r²SCAN gives La2Rh3Ga9 intermetallic (space group Cmcm) a bulk modulus of 116 GPa.

MPB, on r2SCAN+rVV10 with the gap of HSE06 predicts that Ge1 O3 Sn1 (space group R-3) has a minimum pitch between two waveguides at 633 nm of 948 nm.

r²SCAN gives the (11-20) surface of GaAlN2 (space group R3m) an ionization potential of 5.76 eV.

r²SCAN gives Sc23VO32 (space group P4/mmm) (remark: the magnetic order is undecided) a maximum local magnetic moment of 1.79 μB, a saturation magnetization of 0.02 T and a magnitude of the spin polarisation P at the Fermi energy of 18 %.

r2SCAN+rVV10 predicts that sodium barium telluride (Na2BaTe) (space group I4/mmm) has a G of 8 GPa and a Young's modulus of 21 GPa.

r²SCAN predicts that the (101) As2 Mg1 Se4 surface (space group C2/m) has a specific surface energy of 0.12 J m-2.

r2SCAN+U gives Ag2CoIO6 (space group R3) a G of 22 GPa and a Young's modulus of 63 GPa.

r²SCAN predicts that sodium fluoride (Na4F) (space group R-3m) has a logarithmic average phonon frequency ω_log in r2SCAN of 12.9 meV and a λep⟨(ħω)²⟩ with the r²SCAN functional of 45 meV².

r2SCAN with independent particles and HSE06's gap, where absorption reaches 1 per μm gives zinc tin oxide (ZnSn3O4) (space group Fm-3m) (remark: by direct transitions alone, 0.74 eV above the indirect gap) a threshold energy hν for an absorption coefficient of 1 per micron of 1.89 eV.

Boltzmann equation in r2SCAN+rVV10 gives ruarsite (RuAsS) (temperature: 300) an isotropically averaged lattice contribution to the thermal conductivity at room temperature (vdW-corrected r2SCAN) of 35.1 W/mK, a smallest principal value of the lattice thermal conductivity tensor at room temperature from the Boltzmann transport equation with r²SCAN of 32.14 W/mK, a ratio of κL in the most conductive direction to that in the least conductive at room temperature (Boltzmann transport, r²SCAN) of 1.20, an average relative linewidth ⟨Γ/ω⟩ at room temperature from the r2SCAN phonon Boltzmann equation of 0.28 % and a wave-like tunneling fraction of the lattice thermal conductivity at room temperature from the Boltzmann transport equation with r2SCAN of 0.40 %.

r2SCAN+rVV10 gives Be3 P2 Se2 (space group I41/amd) a net spin moment of 0.00 μB/atom.

r2SCAN+U gives Ba1 Fe2 Nb2 O12 Pb3 (space group P42nm) a heat of formation of -2.25 eV/atom.